Calculated properties

Compound	Space group	System	Method	Result
AlInO3	R3c	(0001) in-plane biaxial strain of +1.6%, no out-of-plane cell relaxation	PET-OMAD-S (machine-learned potential)	energy difference ΔE with respect to the unstrained lattice 8.059 meV atom⁻¹; average in-plane stress (tensile positive) 7.617 GPa
HfN3TaV	P3m1	-	LDA	density of states within about 0.2 eV of the Fermi energy 0.555 states/eV per atom